Ba3Hg10In [No. 71], r2SCAN-optimized geometry with lattice parameters a < b < c by r2SCAN with spin–orbit coupling + Boltzmann transport with a constant relaxation time (remark: the same calculation in r2SCAN missed its lab check on Hall coefficients for a constant mean free path; a component's sign depends on the scattering that is assumed) -> ordinary weak-field Hall coefficient at 295 K (negative if electron-like) (field along a) 0.052 ×10⁻¹⁰ m³/C, ordinary weak-field Hall coefficient at 295 K (negative if electron-like) (field along b) 2.93 ×10⁻¹⁰ m³/C, ordinary weak-field Hall coefficient at 295 K (negative if electron-like) (field along c) -6.04 ×10⁻¹⁰ m³/C, ordinary weak-field Hall coefficient at 295 K (negative if electron-like) (averaged over directions) -1.02 ×10⁻¹⁰ m³/C
cerium-doped ZrO2, monoclinic P21/c polymorph, 12.5% cation-site doping, Zr28Ce4O64 SQS supercell, one configuration, matched to the polar phase's (001) plane at -2% biaxial strain, own lowest-energy orientation by LDA (remark: not checked against measurements; the monoclinic phase is strongly distorted) -> shortest edge of the pseudocubic cell 4.967 Å, middle edge of the pseudocubic cell 5.138 Å, longest edge of the pseudocubic cell 5.391 Å
wurtzite AlN with O on 12.5% of the anion sites and compensating vacancies on 4.17% of the cation sites, stress-free, Al46N42O6 cell, uniform polarization reversal through the layered hexagonal structure by LDA (remark: not checked against measurements) -> switching barrier 160.6 meV per formula unit, energy of the reversed state relative to the start, with the dopants left in place 0.0 meV per formula unit
single Fe atom on bicrystalline freestanding monolayer h-BN, 21.8° tilt boundary, 5-7 ring structure with B-B bonds, adsorbed from above, 96-atom sheet supercell by HSE06+rVV10 on r2SCAN+rVV10 geometries (remark: the cell has a second, opposite boundary) -> highest filled level relative to the vacuum (on the atom's side) -4.10 eV, lowest empty level relative to the vacuum (on the atom's side) -2.18 eV
GaN(10-10) with 1 ML of NH2 on Ga and 1 ML of H on N (1 ML = one per top-layer atom of that element), Hf atom (in Cl3Hf; bonded to 3 Cl, and to 2 N of the surface) of the adsorbed product of the step N-H* + HfCl4 → N-HfCl3* + HCl, adsorbed at an areal density of 1.01/nm² by r2SCAN+rVV10 (remark: the product may have lower forms) -> shortest bond length Hf-Cl 2.35 Å, longest bond length Hf-Cl 2.45 Å, shortest bond length Hf-N (to the surface) 1.94 Å, longest bond length Hf-N (to the surface) 2.29 Å, height above the adsorbate-free surface's top heavy atom 1.3 Å
gas-phase ion-pair dissociation e⁻ + SiClBr2I → SiClBrI⁺ + Br⁻ + e⁻ by CCSD(T)//ωB97X-D3(BJ) (remark: not checked against measurements) -> thermochemical threshold energy at 0 K 7.96 eV
CoSi2 [Fm-3m], Cr on Co's site by RPBE (remark: not checked against measurements; it's magnetic in only some functionals) -> formation energy relative to that of Cr's most stable site (extreme Co-rich limit, where a native defect costs no energy) 2.08 eV, formation energy relative to that of Cr's most stable site (extreme Si-rich limit, where a native defect costs no energy) 1.17 eV, formation energy relative to that of Cr's most stable site (chemical potentials midway between their two extremes) 1.63 eV
gas-phase ion-pair formation e⁻ + B(NMe2)2 → B(NMe2)⁺ + NMe2⁻ + e⁻ by B2GP-PLYP-D3(BJ)//ωB97X-D3(BJ) (remark: not checked against measurements) -> thermochemical threshold energy at 0 K 11.07 eV
isolated neutral V–Nb atom pair, in the lowest electronic state located by scalar-relativistic r2SCAN -> highest occupied orbital energy (1.2 Å apart) -3.28 eV, highest occupied orbital energy (1.3 Å apart) -2.74 eV, highest occupied orbital energy (1.4 Å apart) -2.42 eV, highest occupied orbital energy (1.5 Å apart) -3.34 eV, highest occupied orbital energy (1.6 Å apart) -3.57 eV, highest occupied orbital energy (1.8 Å apart) -3.98 eV
amorphous InGaZnO4 (cooled at 270 K/ps), Ga atom (neighbours O at 1.82, 1.84, 1.86, 2.02 and 2.24 Å; nearest metal Zn at 2.99 Å; 2.67 Å from the defect) at interstitial H (charge +1; as a hydroxyl; nearest metals Zn at 2.6 Å, Ga at 2.7 Å, In at 2.7 Å, Zn at 2.7 Å and Zn at 2.8 Å) by HSE06 on r2SCAN geometries (remark: such values missed their lab check; a learned potential made the glass) -> quadrupole coupling C_Q of ⁷¹Ga -29.3 MHz, field-gradient asymmetry η 0.71
amorphous SiO2 with 4.1 OH per nm², reaction [C2H3O2]* + Hf(NMe2)4 → NMe2* + [C2H3O2]Hf(NMe2)3 (Hf(NMe2)4 = tetrakis(dimethylamido)hafnium) at a full inhibitor layer of acetic acid (bound by AcOH + OH* → C2H3O2* + H2O; 3.4 per nm²), less one molecule per cell,, 1.45 nm² cell by ωB97M-V//r2SCAN+rVV10 (remark: not checked against measurements; an unconfirmed saddle; one patch of a glass that a learned potential made; the slab has a lower form) -> transition-state energy (relative to the separated reactants) -0.84 eV, activation barrier (from the adsorbed state) 0.24 eV
a-InGaO (In:Ga = 3:1), O atom (bonded to 4 In; 3.27 Å from the defect) at an O vacancy holding two H (charge +2; as one H on metal and a hydroxyl; the missing O was bonded to 3 In; nearest metals In at 1.8 Å, In at 2.2 Å, In at 2.3 Å, In at 3.7 Å and In at 3.7 Å) by r2SCAN (remark: such values missed their lab check; a learned potential made the glass; the sign means little, as η is near 1) -> quadrupole coupling C_Q of ¹⁷O -0.68 MHz, field-gradient asymmetry η 0.94
amorphous 1:1:2 indium-gallium-zinc oxide, O atom (bonded to 2 In and 2 Zn; 2.74 Å from the defect) at an O vacancy (charge +2; the missing O was bonded to 2 Ga and 1 Zn; nearest metals Ga at 1.7 Å, Zn at 1.9 Å, Ga at 1.9 Å, Zn at 3.3 Å and In at 3.3 Å) by HSE06 on r2SCAN geometries (remark: such values missed their lab check; a learned potential made the glass; the structure isn't a minimum in HSE06; includes a lasting rearrangement of the glass) -> quadrupole coupling C_Q of ¹⁷O -1.66 MHz
polar orthorhombic (Pca21) HfO2 with Eu on 6.25% of the cation sites and compensating vacancies on 1.56% of the O sites, unstressed, one Hf30Eu2O63 special quasi-random structure, single-domain, long axis labelled 1, positive 3 along the polarization relative to the fluorite parent phase by LDA (remark: not checked against measurements) -> elastic constant C44 90 GPa, elastic constant C55 88 GPa, elastic constant C66 126 GPa
thermal ALD of RuSi with [RuCl2(CO)3]2 as the first precursor and Si2H6 as the co-reactant on the Ru/Si-terminated (110) face of CsCl-structured RuSi, doses: 10 Pa for 2 s then 100 Pa for 10 s, with 5 s purges by a mean-field microkinetic model on optB88-vdW//rev-vdW-DF2 (worse than guessing on published processes) (remark: this model missed its lab check; growth from the precursor alone may be false; the model has no sink for the precursor's carbon, so any that stays limits growth; some by-products' volatility is assumed; unlimited, CVD-like growth from an endless supply of gas, off the film's composition; the amount may depend on the film's assumed reach) -> net Ru growth per cycle (400 °C) 69 atoms/nm², net Si growth per cycle (400 °C) 100 atoms/nm²
Pca21-phase HfO2 doped with 6.25% La and 3.12% Ce (cation-site basis) and containing 1.56% compensating O vacancies (O-site basis), stress-free, one Hf29La2CeO63 SQS, homogeneous ferroelectric reversal along the tetragonal-mediated path by r2SCAN (remark: not checked against measurements; the tetragonal structure is distorted) -> switching barrier 64.2 meV per formula unit, energy of the reversed state relative to the start, with the dopants left in place 34.2 meV per formula unit, spontaneous polarization (half the charge switched along c) 44.5 μC/cm²
substrate-free Hf0.5Zr0.5O2 film with a thickness of 5 cation layers, cut parallel to the (101) plane of the polar Pca21 crystal, polar c axis, layer-by-layer Hf/Zr ordering, no adsorbates by r2SCAN+rVV10 (remark: not checked against measurements; it may have no barrier to the lower form; only metastable) -> mean bond length in cation layer 1 (counted from the polarization's positive face) 2.065 Å, mean bond length in cation layer 2 (counted from the polarization's positive face) 2.124 Å, mean bond length in cation layer 3 (counted from the polarization's positive face) 2.149 Å, mean bond length in cation layer 4 (counted from the polarization's positive face) 2.105 Å, mean bond length in cation layer 5 (counted from the polarization's positive face) 2.056 Å
first transition state in the aqueous cleavage of the Sn-O bond of Sn(CH3)(OH)2-OSn(OH)2CH3 (a cluster model of a tin-oxo resist) by HBr, 3 further explicit waters, etchant at 1 mol/L, its parts already together, a path on which the metal first binds the new group; at this point: Sn-Br forms by B3LYP-D4/C-PCM -> Sn-O distance (bond to the leaving group) 2.075 Å, magnitude of the imaginary frequency 54 cm-1, Sn-Br distance (forming bond) 3.518 Å, angle between the forming bond and the bond to the leaving group 135 degrees
4H-silicon carbide, Al–C defect pair (Al_Si–C_i), 4H polytype, charge -1, Cs symmetry, local vibrational mode: the 2nd highest of 2, in a phonon gap by RPBE at r2SCAN's lattice (remark: its lab check passed, but had no case like this) -> harmonic wavenumber 650 cm-1
aqueous cleavage of the Si-N bond of Si(OH)3-NHSiH3 (a cluster model of silicon nitride) by acetic acid, with 3 extra explicit water molecules and 1 M etchant, via an associative route by ωB97M-V/SMD//B3LYP-D4 (remark: this method missed its lab check) -> electronic energy of the reactant complex relative to the separated reactants -44.1 kJ/mol, electronic energy of the first transition state relative to the separated reactants (Si-O forms) -9.2 kJ/mol, electronic energy of the intermediate relative to the separated reactants (adduct) -58.5 kJ/mol, electronic energy of the second transition state relative to the separated reactants (Si-N breaks) -32.5 kJ/mol, electronic energy of the product complex relative to the separated reactants -54.4 kJ/mol
BH3 adsorbed on the hydroxylated (0001) surface of α-Al2O3, with 15.3 bridging OH groups per nm², not dissociated, surface concentration 0.73E14 cm-2 by rev-vdW-DF2//r2SCAN+rVV10 (remark: not checked against measurements; counts from the monomer, though the vapour can be largely dimers) -> adsorption energy (negative if bound) -1.63 eV
reaction Ir(Me-amd)(CO)2* → Ir(CO)2* + Me-amd* on Ir(111), Me-amd: N,N'-dimethylacetamidinate by harmonic transition-state theory on rev-vdW-DF2 (remark: this method missed its lab check on barriers; DFT didn't follow the whole path) -> log10 of the forward rate constant in s⁻¹ (200 °C) 7.0, log10 of the forward rate constant in s⁻¹ (300 °C) 7.6, log10 of the forward rate constant in s⁻¹ (400 °C) 8.0, log10 of the backward rate constant in s⁻¹ (300 °C, per site at unit coverages) 7.5, log10 of the reaction probability per collision from the gas (300 °C) 0.0
SiH2I2 on Si-terminated C54-TiSi2(111) by RPBE//rev-vdW-DF2 (remark: the same calculation in rev-vdW-DF2 missed its lab check; a pose with a barely broken bond is lower; some starts fell apart, so it may be short-lived) -> adsorption energy (negative if bound) 0.34 eV, formation energy (against HI(g), SiH4(g) and H2(g)) -0.88 eV
polar orthorhombic (Pca21) ZrO2 with Y on 6.25% of the cation sites and compensating vacancies on 1.56% of the O sites, (111) film with εxx = εyy = -3% in the film plane, one Zr30Y2O63 SQS supercell, homogeneous reversal via space group Pbcm, O atoms traversing the cation planes by r2SCAN+rVV10 -> volume per cation site (at the transition state) 32.48 Å³, calculated band gap (at the transition state) 3.43 eV